First-principles data

At the optB88-vdW//rev-vdW-DF2 level, CH₃N adsorbed on the (110) facet of Al₃Ti with Al as the terminating layer (remark: the same calculation in rev-vdW-DF2 missed its lab check) shows a reaction energy to form it from the gases CH₄, NH₃ and H₂ of -0.28 eV.
At the r2SCAN meta-GGA level, an N atom (bonded to 5 Ti at 2.05 to 2.14 Å; in the electrode's outer plane) in a stack of amorphous HfO₂ sandwiched between TiN(001) electrodes (remark: one small model of the interface; the stack has a lower, rebuilt form) shows a q_Bader(N) in the ground state of -1.70 e.
According to rev-vdW-DF2, OH(ads) on O-precovered Rh(111) with an O areal density of 6.0 × 10^14 cm⁻² (slab area 1.01 × 10⁻¹⁴ cm² per cell) has a minimum adsorbate–surface O–Rh distance of 2.07 Å and an adsorbate O–H bond length of 0.98 Å.
At the r2SCAN with semicore states level, an O atom (bonded to 3 In and 1 Ga at 1.84 to 2.32 Å) (the lower in coupling of 2 such) in amorphous In-Ga-Zn oxide (In:Ga:Zn = 10:1:1) (defect-free, quenched sample 1) (remark: such values missed their lab check; a learned potential made the glass) shows a ¹⁷O QCC (C_Q) of -2.65 MHz.